Computed values

Within r2SCAN+U, K4MgPu3O12 (Im-3m) is found to have a theoretical energy gap of 0.85 eV.
Within HSE06, HfZr2Se6 (P-31m) is found to have a theoretical energy gap of 1.03 eV.